Calculated properties

clean TiN (100) facet, bis(ethylcyclopentadienyl)ruthenium adsorbed on a full inhibitor layer of hexanethiol (bound by HexSH → C6H13S* + ½ H2; 5.6 per nm²), less one molecule per cell,, 1.78 nm² cell; transition-state theory on r2SCAN+rVV10 (remark: not checked against measurements; with estimated vibrations); Arrhenius activation energy E$_{a}$,des for desorption of the intact molecule, T = 250 °C: 0.60 eV; log10 A (s⁻¹), molecular desorption, 250 °C: 18.2; decadic logarithm of the molecular desorption rate constant in s⁻¹ at 150 °C: 11.1; decadic logarithm of the molecular desorption rate constant in s⁻¹ at 250 °C: 12.5
clean Ru(0001) surface, HfCl4 adsorbed on a full inhibitor layer of methanesulfonic acid (bound by MeSO3H → CH3SO3* + ½ H2; 5.7 per nm²), 1.57 nm² cell; transition-state theory on r2SCAN+rVV10 (remark: not checked against measurements; with estimated vibrations); Arrhenius activation energy E$_{a}$,des for desorption of the intact molecule, T = 250 °C: 1.48 eV; log10 A (s⁻¹), molecular desorption, 250 °C: 17.0; decadic logarithm of the molecular desorption rate constant in s⁻¹ at 150 °C: -0.6; decadic logarithm of the molecular desorption rate constant in s⁻¹ at 250 °C: 2.8; decadic logarithm of the molecular desorption rate constant in s⁻¹ at 350 °C: 5.0